Calculated properties

When the (110) surface of Pd8ZnIn2 [C2/m] (11.7 Å film) is calculated with r²SCAN+SOC, the density of states within about 0.2 eV of the Fermi level is 0.398 states/eV per atom.

We ran hybrid DFT (HSE06) on a (100) film of AuIrTi (about 13 Å thick (on the ordered crystal's own axes)) and found that its density of states within about 0.2 eV of the Fermi level is 0.519 states/eV per atom.

When the (001) surface of W2Mo [Cmcm] (8.9 Å film) is calculated with DFT (PBEsol) (remark: doubtful), the density of states within about 0.2 eV of the Fermi level is 0.835 states/eV per atom.

When the (101) facet of Cu2PdSc2 [P4/mbm] (12.3 Å film) is calculated with BEEF-vdW, the density of states within about 0.2 eV of the Fermi level is 0.846 states/eV per atom.

We ran hybrid DFT (HSE06) on the (010) surface of Cu3AsSe4 [Pmn21] (13.4 Å film) and found that its density of states within about 0.2 eV of the Fermi level is 0.336 states/eV per atom.

When the (100) facet of GaAu2LaSi [P4/nmm] (6.5 Å film) is calculated with HISS (remark: doubtful), the density of states within about 0.2 eV of the Fermi level is 0.251 states/eV per atom.

When the (110) facet of Sn [Pa-3] (8.5 Å film) is calculated with DFT (PBEsol), the density of states within about 0.2 eV of the Fermi level is 0.528 states/eV per atom.

We ran DFT (PBEsol) on the (110) facet of GaCo2Ir [F-43m] (8.2 Å film) and found that its density of states within about 0.2 eV of the Fermi level is 1.311 states/eV per atom, its spin polarisation near the Fermi level is -65.05 % and its largest spin moment on one atom is 1.866 μB.